Calculated properties

With r2SCAN with HSE06 band edges, we obtain for the F_O defect in K3VO3S (P2_1/m) (Wyckoff 2e, fractional coordinates (0.69, 0.25, 0.52), defect formation energy minimized over allowed chemical potentials) a formation energy (EF = Eg/2) of 0.63 eV. Calculations on Fe2P2O7 (P2_1/c) (calculated at 300 K) with r2SCAN+U yield a lattice thermal conductivity κL of 1.9 W/(m K), a lattice thermal conductivity κ_pure of isotopically pure material of 1.9 W/(m K), a phonon thermal conductivity κph in grains of size 100 nm of 1.7 W/(m K), a lattice component of thermal diffusivity of 0.76 mm²/s and a heat-capacity-weighted mean anharmonic linewidth relative to frequency (%) of 4.2. With r2SCAN, we obtain for the 193Ir Mössbauer parameters of Ca2EuIrO6 (R-3) an isomeric shift of iridium referred to Ir metal of 0.09 mm/s, an Ir quadrupole splitting of -0.57 mm/s, an electric field gradient (EFG) Vzz at iridium nuclei of -3.67 ×10²¹ V/m² and a ηQ(Ir) of 0.00. With r2SCAN, we obtain for the 99Ru Mössbauer parameters of Nb2Mn3Ru (C2) an isomeric shift of ruthenium referred to Ru metal of 0.21 mm/s, a Ru quadrupole interaction eQV_zz of -0.09 mm/s, an electric field gradient (EFG) Vzz at ruthenium nuclei of -1.14 ×10²¹ V/m² and a ηQ(Ru) of 0.16. With r2SCAN, we obtain for NaCrPuO6 (P21/c) an absolute local spin moment on Pu including SOC of 2.24 μB. Calculations on NiPd14Au (Amm2) with r2SCAN yield an electric field gradient (EFG) Vzz at nickel nuclei of 0.60 ×10²¹ V/m², a ηQ(Ni) of 0.44, a modulus of the nickel nuclear quadrupole coupling e²Qq/h of 2.36 MHz, a max. NQR freq. (Ni) of 1.22 MHz, an electric field gradient (EFG) Vzz at gold nuclei of 5.15 ×10²¹ V/m² and a ηQ(Au) of 0.61. Calculations on CsAu2UI8 (C2/m) with r2SCAN+rVV10 yield an electric field gradient (EFG) Vzz at gold nuclei of -34.0 ×10²¹ V/m² and a ηQ(Au) of 0.13. Calculations on the In_i defect in In7AlP8 (F-43m) (growth conditions giving the lowest defect formation energy) with r2SCAN+rVV10 with HSE06 band edges (remark: further charges may be stable) yield a formation energy at the VBM for charge state +3 of 0.20 eV, a formation energy at the VBM for charge state +2 of 1.01 eV, a formation energy at the VBM for charge state +1 of 2.18 eV and a formation energy at the VBM for charge state 0 of 3.86 eV.